Ti8Co2Bi (space group C2/m); r²SCAN; N(EF) 0.81 per eV per atom
O₉ScSr₃Ta₂ (space group P-3m1, No. 164); r²SCAN; N(EF) 0.20 per eV per atom
CaIn₂Mg₂Zn₂ (space group R-3m, No. 166); r²SCAN; N(EF) 0.29 per eV per atom
Pd9Pt2Au (space group P4/mmm); r²SCAN; N(EF) 1.58 per eV per atom
Ga₆Tb (space group P4/nbm, No. 125); r²SCAN; N(EF) 0.13 per eV per atom
MgNNi₂Pd (space group P4/mmm, No. 123); r²SCAN; N(EF) 0.55 per eV per atom
As₄SSc₅ (space group Immm, No. 71); r²SCAN; N(EF) 0.20 per eV per atom
AgAu₅Zn₃ (space group P6₃/mcm, No. 193); r²SCAN; N(EF) 0.26 per eV per atom